Task: estimate the HSE06 result for H_{i}–Si_{Hf} in monoclinic HfO2.
Answer: net spin magnetic moment m_s at defect charge +1 0 Bohr magnetons and net spin magnetic moment m_s at defect charge -1 0 Bohr magnetons